With HSE06 ΔSCF on r2SCAN geometries, we obtain for the nearest metal to an H on metal at interstitial H (charge -1) in InGaZnO4 (amorphous, low density, 5.53 g/cm³) (remark: not checked against measurements; a learned potential made the glass; without the cell's charged background, about 0.2 eV higher per unit of positive charge; most sites include a lasting rearrangement of the glass; most sites probably have a lower form) a Ga 2p binding energy minus its mean value in the defect-free film (averaged over 7 Ga sites) of -0.22 eV, a ΔEB(Ga 2p) relative to the Ga average in the defect-free film (minimum of 7 Ga sites) of -0.47 eV, a shift in Ga 2p core-electron binding energy (ΔCEBE) from the Ga average of the film without defects, maximum of 7 gallium sites of 0.16 eV, an average Ga 2p binding energy of the 3 sites bonded to 3 O and 1 H minus the average for Ga in the defect-free film of -0.18 eV and an average Ga 2p binding energy of the 4 sites bonded to 4 O and 1 H minus the average for Ga in the defect-free film of -0.25 eV. Calculations on the etch step *CuF + *F → CuF2(g) (the Cu is an adatom, and takes F from the terrace) on Cu(111) with 4.6 F per nm² on its terrace (0.88 nm² cell) with r2SCAN+rVV10 (remark: the open-shell product is less sure) yield a ZPE correction to ΔEr to the separated products of -0.01 eV. Calculations on the reaction Ir(acac)(CO)2* + O* → Ir(CO)2* + CH3C(O)2CHC(CH3)O* on Ir(111) (acac: acetylacetonate) with r2SCAN+rVV10//rev-vdW-DF2 (remark: the same calculation in rev-vdW-DF2 missed its lab check; the path may rise further; only an estimate, as no saddle converged) yield an Ea relative to separately adsorbed reactants of 2.09 eV. With HSE06 on r2SCAN geometries, we obtain for an O atom (bonded to 2 In and 2 Zn; 3.31 Å from the defect) at an O vacancy (charge +2; the missing O was bonded to 2 In and 1 Zn; nearest metals In at 2.1 Å, In at 2.4 Å, Zn at 2.7 Å, Ga at 3.1 Å and Zn at 3.4 Å) in amorphous In-Ga-Zn-O (In:Ga:Zn = 2:1:2) (remark: such values missed their lab check; a learned potential made the glass) a ¹⁷O quadrupole coupling C_Q (eQV_zz/h) of -4.78 MHz.